alpha-Al2O3 (space group R-3c), Mg on Al's site next to N on O's site, charge +3, spin 1/2, about C1 symmetry, nucleus: Al with 6 O at 1.79 to 2.15 Å, 2.56 Å from the atom with the most spin by DD-PBE0 on HSE06 geometries => ²⁷Al quadrupolar coupling constant 8.40 MHz, integrated spin magnetization in the atom's Voronoi volume 0.002 electrons